Simulation summary

Q: What does DFT (PBEsol) give for Mn diffusing along the Σ7 (321) grain boundary with symmetric tilt about [-111] in face-centred cubic Cu (remark: the same calculation in r2SCAN missed its lab check)?
A: The energy of the substitutional Mn above the most stable state of Mn there is 0.00 eV, the energy of the pair of substitutional Mn and a vacancy on Cu sites above the most stable state of Mn there is 0.31 eV and the energy of the Mn interstitial or interstitialcy above the most stable state of Mn there is 0.50 eV.